{"formula": "ordered Cd₀.₇₅Zn₀.₂₅Se", "sg": "R3m", "case": "at 4 gigapascals", "xc": "Stillinger-Weber (force field)", "volume [A^3/atom]": 24.7}
{"formula": "Ge₂Si₃Sn", "sg": "Imm2", "xc": "PET-OMat-S (machine-learned potential)", "Debye temperature from elastic constants [K]": 372.0}
{"formula": "Zr2Al", "sg": "I4/mcm", "case": "+1.5% uniaxial strain along [100]", "xc": "EAM (force field)", "remark": "without LO-TO splitting", "highest Γ-point phonon frequency [1/cm]": 360}
{"formula": "Ca₆S₈Ti", "sg": "Fm3̄m", "xc": "GGA-PBEsol", "remark": "doubtful", "average electron effective mass [m_e]": 1.25}
{"formula": "VMoAs2", "sg": "P-3m1", "xc": "PBEsol+DMFT", "largest local d moment surviving at long times in the paramagnet [μ_B]": 0.318, "maximum instantaneous local moment of a d shell [μ_B]": 1.932, "quasi-particle mass in units of the bare band mass": 1.320}
{"formula": "Al₃AsBP₃", "sg": "P3m1", "xc": "SevenNet-l3i5 (machine-learned potential)", "volume [A^3/atom]": 19.2}
{"formula": "Al₃In₃Mn₂Ru₄", "sg": "I4/mmm", "case": "in the unit cell of Mn₂Fe₄Al₃In₃", "xc": "r²SCAN", "remark": "doubtful: two programs disagree under PBEsol", "D(E) averaged from about 0.4 eV below to about 0.4 eV above EF [states/eV per atom]": 0.807, "maximum site-projected spin moment [μ_B]": 3.679}
{"formula": "Bi2Te3", "sg": "R-3c", "lab value": "Bi2Te3 (R-3m): smallest direct gap = 0.18 eV", "xc": "DD-RSH-CAM", "computed smallest valence-to-conduction band gap at the same k-point [eV]": 0.940}
{"formula": "Pt₄Ru", "sg": "I4/m", "xc": "r²SCAN", "softest optical mode frequency at q = 0 (negative if unstable) [1/cm]": 109.7}
{"formula": "Mo₂S₈TaW", "sg": "P3m1", "xc": "r2SCAN+D3(BJ)", "remark": "without LO-TO splitting", "highest Γ-point phonon frequency [1/cm]": 465}
{"formula": "B19 IrW", "case": "+0.75% equibiaxial strain in (100)", "xc": "PET-OMat-S (machine-learned potential)", "strain energy Es [meV atom⁻¹]": 3.067, "average of the two in-plane principal stresses (tension taken as positive) [GPa]": 4.363}
{"formula": "O₂Pb", "sg": "I4/m", "case": "uniaxial strain ε = -1.5% along [110]", "xc": "r²SCAN", "strain energy Es [meV atom⁻¹]": 0.444, "uniaxial stress (+ tensile, − compressive) [GPa]": -0.526}
{"formula": "Ca2MgO3", "sg": "Immm", "xc": "G0W0+BSE", "binding energy of the lowest zero-momentum exciton [eV]": 0.650, "BSE refractive index at 589 nm": 1.868}
{"formula": "NaAgGa2Te4", "sg": "I-4", "case": "-2.25% biaxial strain in the (001) plane, other dimensions held", "xc": "GGA-PBEsol", "strain energy Es [meV atom⁻¹]": 8.702, "average of the two in-plane principal stresses (tension taken as positive) [GPa]": -2.063}
{"formula": "Ba4Ca4GaSn3", "sg": "P1", "xc": "GGA-PBEsol", "vL (polycrystal) [km/s]": 2.888, "speed of sound (shear waves, polycrystal) [km/s]": 1.587, "Debye temperature from elastic constants [K]": 158.8}
{"formula": "stannite Cu₂GeHgTe₄", "sg": "I4̄2m", "lab value": "density = 6.783 g/cm³ (stannite, 300 K, X-ray), a = 6.114, c = 11.928 Å (tetragonal)", "xc": "r²SCAN", "ρ_calc [g/cm3]": 6.591, "average distance from each atom to its closest neighbor [angstrom]": 2.613, "length of lattice vector a [angstrom]": 6.187, "unit-cell parameter c [angstrom]": 11.99, "average Ge-site bond length (4 nearest neighbors) [angstrom]": 2.642}
{"formula": "Cd2Hg3SSe4", "sg": "R3m", "xc": "r2SCAN+rVV10", "remark": "doubtful: it includes the strain energy of another functional's geometry", "formation enthalpy [eV atom⁻¹]": -0.43}
{"formula": "Nb2PtNi", "sg": "P4/mmm", "xc": "GGA-PBEsol", "D(E) averaged from about 0.2 eV below to about 0.2 eV above EF [states/eV per atom]": 0.732, "VRH shear modulus G [GPa]": 91.99, "Young's modulus (Voigt–Reuss–Hill average) [GPa]": 243.7, "elastic constant C11 [GPa]": 282.8, "elastic constant C12 [GPa]": 222.5, "elastic constant C13 [GPa]": 171.5}
{"formula": "Ag₃CuPd₂Sn₂", "sg": "Amm2", "xc": "HSE", "remark": "doubtful: it includes the strain energy of another functional's geometry", "formation enthalpy [eV atom⁻¹]": -0.23}
{"formula": "Cl₄Rb₃Tl", "sg": "I4/mmm", "case": "+3% biaxial strain parallel to (100), zero out-of-plane strain", "xc": "r2SCAN+SOC", "computed smallest valence-to-conduction band gap at the same k-point [eV]": 3.645}
{"formula": "Al₃Ba₂GaTe₈", "sg": "P4̄2m", "xc": "HISS", "bulk modulus [GPa]": 24}
{"formula": "Ni₄Sb₄Ti₂Zr", "sg": "I4̄2m", "case": "under +3% shear between [100] and [001]", "xc": "PET-OMat-S (machine-learned potential)", "strain energy Es [meV atom⁻¹]": 2.835, "stress in shear [GPa]": 1.588}
{"formula": "double perovskite La₂NaO₆Ta", "xc": "r²SCAN", "volume [A^3/atom]": 13.9}
{"formula": "BiEr₂S₂", "sg": "I4/mmm", "xc": "LDA", "computed energy gap [eV]": 0.00}